r2SCAN meta-GGA gives VRh in Cmmm, No. 65 a mean phonon frequency (V) of 218 cm-1 and a mean phonon frequency (Rh) of 170 cm-1.